HSE06@PBE predicts that a two-dimensional crystal of WSe2 (bilayer, 0° twist, Se atop W) has a calculated Eg of 1.8 eV.

rev-vdW-DF2 gives a two-dimensional crystal of GeSb2Se4 a unit cell dimension a of 3.991 Å, a ⟨dNN⟩ of 2.785 Å and a separation of the outermost nuclei along the surface normal of 10.52 Å.

rev-vdW-DF2 gives SnGe3S2Se2 (space group Pm) a directionally averaged hole effective mass (harmonic mean) of 0.404 m_e.

optB86b-vdW gives a sheet of WSeTe (two layers, turned 180°, Se over a hollow) (remark: doubtful) an ionization potential (IP) of 4.2 eV.